{"compound": "lanthanum yttrium oxide (LaY7O12)", "space_group": "C2/c, monoclinic", "system": "(110)-oriented surface, terminated by YO2 over O, from the bulk band edges", "method": "DFT (r2SCAN)", "electron affinity [eV]": 0.09}
{"compound": "GaAgGeS4", "space_group": "I-4, tetragonal", "system": "S vacancy", "method": "r2SCAN with HSE06 band edges", "zero-phonon transition energy for electron capture by the q = +2 defect [eV]": 1.82, "lattice reorganization energy λ (e⁻ capture, initial q = +2) [eV]": 0.61, "mean phonon energy E_ph for capture of an electron by the +2 charge state [meV]": 31, "lower bound on the HR factor for electron capture at charge +2": 19.9, "configuration-coordinate crossing-point barrier for electron capture by the +2 charge state [eV]": 0.61, "free-to-bound emission peak (radiative electron capture, initial q = +2) [eV]": 1.22}
{"compound": "alpha-V2O5", "space_group": "Pmmn", "system": "F on O's site, site 4e at 0.25 0.1 0.49", "method": "r2SCAN+rVV10 with HSE06 band edges", "no-phonon line energy for hole trapping by the defect in charge state 0 [eV]": 2.43, "reorganization energy for hole capture by the q = 0 defect [eV]": 0.31, "average vibrational quantum for hole capture by a center of charge 0 [meV]": 88, "HR factor S, lower limit (h⁺ capture, charge state 0)": 3.5, "classical hole capture barrier (q = 0) [eV]": 3.63, "luminescence band maximum for radiative capture of a hole by the defect with charge 0 [eV]": 2.12}
{"compound": "zinc blende GeSi", "space_group": "F-43m, cubic", "system": "Au substituting for Si, in the growth environment that most promotes this defect", "method": "r2SCAN with HSE06 band edges", "remark": "further charges may be stable", "defect formation energy at mid-gap [eV]": 1.54}
{"compound": "aluminum antimonide (AlSb)", "system": "Sb vacancy", "method": "r2SCAN+rVV10 with HSE06 band edges", "remark": "further charges may be stable", "charge-state transition level (−2/−3) referenced to the VBM [eV]": 1.02, "charge-state transition level (−2/−3) under the CBM [eV]": 0.74}
{"compound": "MnNi0.75Co0.25Si", "space_group": "Pnma, orthorhombic", "system": "random substitutional alloy", "method": "DFT (r2SCAN)", "ΔH_mix [meV per atom]": 8.1, "symmetric Margules parameter W [eV per shared site]": 0.130, "net spin moment m_s [μB/atom]": 1.07, "density ρ [g cm⁻³]": 6.57, "deviation from Vegard's law, (V − V_Vegard)/V_Vegard [%]": -0.3}
{"compound": "SbAsSe3", "space_group": "Pnma, orthorhombic", "system": "Sm substituting for Sb, in the growth environment that most promotes this defect", "method": "r2SCAN+rVV10 with HSE06 band edges", "remark": "further charges may be stable", "defect formation energy at mid-gap [eV]": 0.72}
{"compound": "oxyvanite (V3O5)", "system": "(132)-oriented surface, terminated by V3O5 over V3O5", "method": "DFT (r2SCAN)", "directionally averaged tensile surface stress [N/m]": 0.3}
{"compound": "ScMn2Ga5 intermetallic", "space_group": "I4/mmm, tetragonal", "system": "(001)-oriented surface, terminated by 2 Ga over Mn and, on the other side, terminated by ScGa over 2 Ga", "method": "DFT (r2SCAN)", "average surface energy of the two slab faces [J m-2]": 1.29, "mean surface stress (f_xx + f_yy)/2 (tension positive) [N/m]": 1.1}
{"compound": "GaVO4", "space_group": "C2/m", "system": "Sm on Ga's site, in the growth that favours it most", "method": "r2SCAN with HSE06 band edges", "remark": "further charges may be stable", "defect formation energy at mid-gap [eV]": 3.13}
{"compound": "Ti0.75Ru0.25", "space_group": "P63/mmc, hexagonal", "system": "random substitutional alloy", "method": "DFT (r2SCAN)", "remark": "The cell didn't keep the structure that is given, since the atoms of one kind of site moved 0.43 Å together, its atoms lie 0.42 Å (rms) from their sites and it was strained by 11%, so its values are those of a distorted form", "average Ru–Ru bond length [Å]": 2.94, "mean Ru–Ti bond distance in the given structure [Å]": 2.82, "average Ti–Ti bond length [Å]": 2.92}
{"compound": "YSi3N5", "space_group": "P212121, orthorhombic", "system": "S substituting for N, 4a site at x = 0.18, y = 0.7, z = 0.7, growth conditions giving the lowest defect formation energy", "method": "r2SCAN with HSE06 band edges", "defect formation energy at mid-gap [eV]": 2.21}